DFT results

Crystal, Space group, System, Functional, Remark, Result, lab value
NbAgCo3Ni intermetallic, "R3m, rhombohedral", -, DFT-PBEsol, without LO-TO splitting, highest Γ-point phonon frequency 395 cm-1, -
TiTa3 intermetallic, "P4/mmm, tetragonal", -, vdW-DF3-opt1, -, volume 17 A^3/atom, -
La2PTe, "R-3m, rhombohedral", -, WC, -, "near-Fermi-level density of states (DOS, window half-width ≈ 0.2 eV) 0.463 states/eV per atom; average band velocity magnitude at EF 4.897 10⁵ m/s", -
W2MoSi, Ama2, -, SG4, doubtful, "near-Fermi-level density of states (DOS, window half-width ≈ 0.2 eV) 0.445 states/eV per atom", -
Ba2GeO4, "Ama2, orthorhombic", -, SevenNet-l3i5 (machine-learned potential), -, lowest zone-centre optic mode frequency (negative when imaginary) 54.00 cm-1, -
VZnBr4, C2/m, -, HSE06+D3(BJ), not the ground state, bulk modulus 28 GPa, -
ZrPtSe2Te2, P3m1, -0.75% uniaxial strain along [11-20], r2SCAN+D3(BJ), -, cell parameter a 3.868 Å; c-axis lattice parameter 11.93 Å; ρ_calc 7.551 g/cm3; ⟨dNN⟩ 2.674 Å; minimum first-shell coordination distance d_min of Se 2.568 Å; maximum distance from Se to its first-shell neighbors 2.694 Å, -
HfNa2Cl4Br2, "I4/m, tetragonal", -, GW (G0W0@PBE), -, computed minimum direct band gap 6.288 eV, -
yttrium niobium oxide YNbO4, "Cmmm, orthorhombic", -, DFT-PBEsol, without LO-TO splitting, highest Γ-point phonon frequency 784 cm-1, "YNbO4 (M fergusonite (monoclinic), C2/c): highest zone-centre phonon = 832 cm⁻¹ (Raman-active modes only, Raman spectroscopy)"
scandium telluride Sc2Te, "I4/mmm, tetragonal", -, BEEF-vdW, without LO-TO splitting, highest Γ-point phonon frequency 280 cm-1, -
indium gallium aluminum phosphide InGa4Al2P7, "R3m, rhombohedral", -, DFT-PBEsol, -, formation energy per atom -0.4 eV atom⁻¹, -
In2Al3P4Sb, R3m, +2% biaxial strain in the (11-20) plane, DFT-HSE06, -, volume 25 A^3/atom, -